compound  space group  method  ρ_calc [g/cm3]  E_compound − E_competing phases [meV atom⁻¹]  cohesive energy Ec [eV/atom]
CuLi3Mn2S4  P-42m  DFT-PBE  2.95  22  3.71
HNSn2Sr6  Fm-3m  DFT-PBE  4.43  -53  3.03
O6Sc2YYb  P2_1/m  DFT (r2SCAN)  6.14  32  6.86
Rb2KVCl5  P4/mmm  r2SCAN+rVV10  2.78  34  3.68